Simulation summary

YScCTe in P6₃mc, no. 186, neutral missing Te atom (VTe), calculated in a cell of 32 atoms | r2SCAN meta-GGA | near-Fermi-level density of states (DOS, window half-width ≈ 0.4 eV): 0.328 states/eV per atom
Pd₃In₂S₂ in R-3m, no. 166, substitutional Se impurity at the S site (SeS), substituted fraction x = 1/8 | r2SCAN meta-GGA | a: 5.797 Å | c-axis lattice parameter: 13.74 Å | average nearest-neighbor distance at the 3-coordinate dopant site: 2.451 Å | relative change in volume per atom: 0.605 %